DFT results

[r2SCAN] Ti2CN (Pmmn): density of states within about 0.2 eV of the Fermi level = 0.276 states/eV per atom